We ran HSE06 on a neutral Cd-on-Sn antisite in Mg3CdSn2O8 [Imm2] (28-atom cell) and found that its theoretical largest eigenvalue gap in the neighborhood of the Fermi level is 1.947 eV, its theoretical HOMO-LUMO energy gap ΔEHL is 0.277 eV, its total magnetization of the cell is 1.999 μ_B and its maximum spin magnetic moment on a single atom is 0.332 μ_B.

We ran HSE06 on PdK5O2I [P4/mmm] and found that its theoretical largest eigenvalue gap in the neighborhood of the Fermi level is 1.567 eV and its theoretical HOMO-LUMO energy gap ΔEHL is 1.567 eV.

We ran AM05 on neutral antisite Y on the Na sublattice (site 2 of 2) in YNa2KCl6 [R3] (30 atoms per supercell) and found that its theoretical largest eigenvalue gap in the neighborhood of the Fermi level is 4.544 eV and its theoretical HOMO-LUMO energy gap ΔEHL is 0.230 eV.

We ran r2SCAN on N substituting for O (site 1 of 3) in Ga2SnO4 [Ama2] (substituted fraction x = 1/24) and found that its theoretical largest eigenvalue gap in the neighborhood of the Fermi level is 2.528 eV and its theoretical HOMO-LUMO energy gap ΔEHL is 0.535 eV.